First-principles data

Mg3Zr4 (0001) (P63/m), 5.0 Å slab / mBEEF (remark: doubtful: it includes the strain energy of another functional's geometry) / γ_surf 1.1 J m⁻²
strontium hydride iodide (P4/nmm), sheet, 1L / rVV10 / electron affinity χ 2.7 eV
Rh5NiAl6 (Immm) / PET-OMat-S (machine-learned potential) / volume per atom 13 A^3/atom
Au2Zn2Al (P2/c) / r²SCAN+SOC / average DOS within approximately ±0.4 eV of the Fermi level 0.273 states/eV per atom